compound  symmetry  theory  formation energy [eV per atom]
monoclinic Cd2AuGaO4  C2/m  DFT (r2SCAN)  -1.16
tetragonal TiV2GeSi  I4/mmm  DFT (r2SCAN)  -0.52
monoclinic ThCl2F2  P21/m  r2SCAN+rVV10  -3.52
monoclinic RbScInSe3  C2/m  r2SCAN+rVV10  -1.45
rhombohedral KTa(BO3)2  R-3  DFT (r2SCAN)  -2.77
cubic Cs2InAsBr6  Fm-3m  r2SCAN+rVV10  -1.22
orthorhombic La3Pt4In4  Pbam  DFT (r2SCAN)  -0.95
trigonal Mg2NCl  P3m1  DFT (r2SCAN)  -1.37
trigonal Sr2CrMn2P3  P3m1  DFT (r2SCAN)  -0.86
SrCaRh4As4  P4/mmm  DFT (r2SCAN)  -0.86
monoclinic Ba3AgCoFeO8  Cm  r2SCAN+U  -1.92
monoclinic Co2VO4  Cm  r2SCAN+U  -1.75
orthorhombic TlAsO3  Pbcm  DFT-PBE  -1.08
orthorhombic Mg2ReO4  Imm2  DFT (r2SCAN)  -2.37
rhombohedral Ce2Fe15Ga2  R-3m  DFT (r2SCAN)  0.00
rhombohedral LiCuSc2Se4  R3m  DFT (r2SCAN)  -1.55
monoclinic La3Te2I5  P21/m  DFT (r2SCAN)  -1.79
hexagonal RbLuS2  P63/mmc  r2SCAN+rVV10  -2.13
monoclinic AgZr2Se4  P2/m  r2SCAN+rVV10  -1.27
hexagonal BaGe2  P63/mmc  DFT (r2SCAN)  -0.59
rhombohedral SnIr4Te7  R3  optB86b-vdW  -0.26
CrTa3O6  P6322  DFT-PBE  -2.19
GdNiP  P-6m2  DFT (r2SCAN)  -1.29
trigonal (SeCl3)(SO3Cl)  P3  r2SCAN+D4  -0.75